Simulation summary

LuPaRh2 (Fm-3m) by DFT-r2SCAN => volume 19.7 Å³/atom
Na2CdS2 (P42/nmc) by DFT-r2SCAN => volume 23.9 Å³/atom
MnFeAsTe (Pmm2) by r2SCAN+rVV10 => volume 23.6 Å³/atom
HfTi2O6 (P-3) by r2SCANh => volume 10.9 Å³/atom